DFT results

r²SCAN gives AsILuO (P$\bar{3}$m1, trigonal) an electron density-of-states effective mass of 0.20 m0, an electron effective mass in the lightest direction of 0.11 m0, a maximum directional electron effective mass of 0.89 m0, an interband spacing to the next-higher band at the electron band edge of 1.04 eV, a hole density-of-states effective mass of 2.59 m0 and a hole effective mass in the lightest direction of 1.00 m0.